First-principles data

KLiZnS2 (I-4m2) was studied in r²SCAN + SOC, where its valence spin splitting equals 4 meV and its conduction spin splitting equals 0.00 meV.